Calculated properties

Q: What does MS-PBEl give for tetragonal Ge1 O4 Ti1 (space group No. 119)?
A: The atomic volume is 11.3 Å3/atom.